First-principles data

When a neutral Cd vacancy (site 2 of 3) in Cd3Hg3S5Te [P3m1] (36-atom cell, from the pure elements) is calculated with AM05 (remark: doubtful: it includes the strain energy of another functional's geometry), the formation energy E_f is 3.51 eV.
We ran optB88-vdW on the Ge_{Ir}^× defect in IrGeP [No. 31] (24-atom host supercell, chemical potentials taken from the elemental phases) (remark: doubtful: it includes the strain energy of another functional's geometry) and found that its formation energy E_f is 3.75 eV.
We ran HSE on Zn4Au3Rh2 (0001) [No. 164] (8.2-Å-thick slab) (remark: doubtful: it includes the strain energy of another functional's geometry) and found that its γ_surf is 1.16 J m⁻².
When Ga3AlNPAs2 [No. 8] is calculated with r²SCAN, the Voigt–Reuss–Hill shear modulus is 58.22 GPa, the VRH Young's modulus is 145.3 GPa, the ΔH_mix relative to Ga4NPAs2 (I-42m) and Al4NPAs2 (I-42m) is -1.101 meV/atom, the Poisson's ratio from the Hill-averaged bulk and shear moduli is 0.248, the Vickers hardness (empirical model) is 8.791 GPa and the longitudinal wave velocity of the polycrystalline aggregate is 6.025 km s⁻¹.
We ran HSE on Ni2Pt (010) [No. 12] (5.5-Å-thick slab) (remark: doubtful: the run may have ended in a false, metastable or unconverged electronic or spin state) and found that its magnetization M is 0.82 μB/atom.
We ran PET-OMat-S (machine-learned potential) on Pt3NiRh4Ge4 [No. 215] and found that its formation energy is -0.42 eV per atom.
When ordered ScSe0.75S0.25 [No. 65] is calculated with HSE, the average DOS within approximately ±0.4 eV of the Fermi level is 0.384 states/eV per atom.
When the (100) surface of Sc5AsSe5 [C2/m] (5.7 Å film) is calculated with N12, the vacuum work function is 3.59 eV.
When TlMgO6I [No. 149] is calculated with HSE, the calculated band gap Eg is 1.94 eV.
We ran r²SCAN on Hf4TiW [Amm2] and found that its formation energy is 0.11 eV per atom.
Experimentally, undoped Al2O5Si (kyanite, P-1) has a band gap of 9.4 eV (300 K, normal-incidence specular reflectance). We ran PBE0 on Bi incorporated on the Al sublattice (site 4 of 4) in kyanite (Al₂O₅Si) (1 of 8 replaced) (remark: doubtful: the cell isn't fully relaxed) and found that its calculated largest gap near EF is 5.949 eV and its calculated HOMO-LUMO energy gap ΔEHL is 5.949 eV.
When Au2Ag6Li3 [No. 12] is calculated with OFR2 (remark: doubtful: it includes the strain energy of another functional's geometry), the formation energy is -0.20 eV per atom.
When the (100) surface of RuCo2Ni3Al6 [P2/m] (12.1 Å film) is calculated with GGA-PBEsol, the average DOS within approximately ±0.2 eV of the Fermi level is 0.524 states/eV per atom, the spin polarization P close to the Fermi level is 0.92 % and the maximum site-projected spin moment is 0.127 Bohr magnetons.
We ran PET-OMat-S (machine-learned potential) on NiPtFe2 [No. 119] (remark: without LO-TO splitting) and found that its highest phonon wavenumber at q = 0 (without LO–TO splitting) is 240 1/cm.
We ran DFT-LDA on Zr4C3O [No. 65] (remark: doubtful: it includes the strain energy of another functional's geometry) and found that its formation energy is -1.52 eV per atom.
When LiTl2TiCl6 [R-3] is calculated with HSE, the maximum site-projected spin moment is 0.891 Bohr magnetons.
We ran GGA-PBEsol on InTa3 [No. 123] and found that its B0 is 169 GPa.
When ordered NiNb2S4Te0.5Se1.5 [No. 1] is calculated with PET-OMat-S (machine-learned potential) (remark: doubtful: it includes the strain energy of another functional's geometry), the ΔH_mix relative to NiNb2S4Se2 (C2/m) and NiNb2S4Te2 (C2/m) is 0.882 meV/atom.
We ran r²SCAN+SOC on the (001) surface of Hf4TiN5 [I4/m] (8.9 Å film) and found that its average DOS within approximately ±0.2 eV of the Fermi level is 0.381 states/eV per atom.
Experiment gives TiO2 (anatase, I41/amd) an electron affinity of 3.9 eV. When anatase titanium dioxide (110) [No. 141] (5.3-Å-thick slab) is calculated with HSE, the CBM depth below vacuum is 3.83 eV.
We ran r²SCAN+D3(BJ)-ATM on the Mg_{Ru}^× defect in Ru2MgGe2 [No. 127] (cell size N_atoms = 30) and found that its average DOS within approximately ±0.4 eV of the Fermi level is 0.320 states/eV per atom.
We ran GGA-PBEsol on Ti6CSb2 (101) [No. 225] (9.6-Å-thick slab) and found that its calculated band gap Eg is 0.00 eV.
When the Zr_{Te}^× defect (next to 2 Ti and 1 Zr) in a sheet of TiZr2Te6 (cell size N_atoms = 27) is calculated with r²SCAN+SOC, the average DOS within approximately ±0.4 eV of the Fermi level is 0.535 states/eV per atom.
When the Hf_{V} defect in L12 Co3V (25% Hf doping) is calculated with HISS, the average DOS within approximately ±0.4 eV of the Fermi level is 0.226 states/eV per atom.